According to r²SCAN+rVV10, an MFM capacitor at V = 0 (film: Pca21 Hf0.5Zr0.5O2 (001), both electrodes: TaN (111) with Ta termination) (8 cation planes thick, ordered alloy, rock-salt TaN strained to fit the film, abrupt single-domain model, polarization counted from cubic fluorite, with 1 O added for each outermost cation at its top interface, polarized away from the top interface, planes counted from the interface that the polarization points away from) (remark: not checked against measurements) has a plane-resolved DOS at E = EF in cation plane no. 7 of 0.0079 per eV per cation and a plane-resolved DOS at E = EF in cation plane no. 8 of 0.16 per eV per cation.
According to r²SCAN+rVV10, the TiN/Al0.67Sc0.33N/TiN stack in short circuit ((0001)-oriented wurtzite film, Ti-terminated (111) electrodes) (8 cation planes thick, ordered alloy with zigzag chains of the rarer cation, rock-salt TiN strained to fit the film, single domain, with 1/3 F added for each outermost cation at its top interface, polarized away from the top interface, planes counted from the interface that the polarization points away from) (remark: not checked against measurements; the electrode is strained by up to 5.6%; an interface reacted) has a plane-resolved DOS at E = EF in cation plane no. 7 of 0.0088 per eV per cation and a plane-resolved DOS at E = EF in cation plane no. 8 of 0.029 per eV per cation.